Computed values

At the HSE06@PBE level, the (001) surface of PbI2 in P42/mnm (4.7 Å film) shows an ionisation energy of 6.59 eV.
According to HSE06@PBE, a sheet of skippenite (Bi2Se2Te) in R-3m (2 layers) has an ionisation energy of 5.74 eV.
According to vdW-DF-cx, an atomically thin sheet of ε-molybdenum trioxide (2 ML) has an ionisation energy of 8.36 eV. As measured, MoO3 (Pnma) has an ionisation energy of 9.5 eV.
According to PBE, a sheet of BiSbSeTe2 (remark: doubtful) has an ionisation energy of 5.28 eV.
According to SCAN, the (010) surface of CaCd2C3N6 in C2/m (5.3 Å film) has an ionisation energy of 5.39 eV.
At the LDA level, zincblende aluminum phosphide(110) (11.7 Å slab) shows an ionisation energy of 6.07 eV.
According to r²SCAN, an atomically thin sheet of platinum disulfide in P$\bar{3}$m1, #164 (thickness 1 layer) has an ionisation energy of 6.66 eV.
At the PBE+D3(BJ) level, an atomically thin sheet of 1T-PtSSe (2 ML) (remark: doubtful) shows an ionisation energy of 5.70 eV.
At the HSE06@PBE level, Sr$_3$As$_4$(010) in Fdd2, #43 (4.4 Å slab) shows an ionisation energy of 3.77 eV.
At the HSE06@PBE level, ordered Ge$_{0.25}$Si$_{0.75}$(11$\bar{2}$0) in R3m, #160 (film thickness: 7.8 Å, termination: H) shows an ionisation energy of 5.02 eV.
At the PBEsol level, alpha-cristobalite silica(001) in P4$_3$2$_1$2, #96 (7.0 Å slab) shows an ionisation energy of 8.07 eV. In the lab, SiO2 (amorphous) shows an ionisation energy of 9.4 eV.
According to HSE06@PBE, YKS$_2$(11$\bar{2}$0) in R$\bar{3}$m, #166 (6.1 Å slab) has an ionisation energy of 4.96 eV.
According to PBEsol, the (001) surface of SrZrO3 in Pnma (5.8 Å film) has an ionisation energy of 5.39 eV.
At the LDA level, an atomically thin sheet of PtPdSe$_2$S$_2$ in P$\bar{1}$, #2 (thickness 1 layer) shows an ionisation energy of 5.53 eV.
According to PBEsol, Sn$_3$Cd$_2$O$_8$(110) in C2/m, #12 (10.9 Å slab) has an ionisation energy of 6.74 eV.
At the PBE0@PBE level, lanthanum yttrium oxide(11$\bar{2}$0) in P3m1, #156 (5.7 Å slab) shows an ionisation energy of 5.41 eV.